1. cubic perovskite KSnI3 (Pm-3m): PBEsol formation enthalpy -1.02 eV per atom
2. Au3Cd (Fm-3m, cubic): PBEsol formation enthalpy -0.10 eV per atom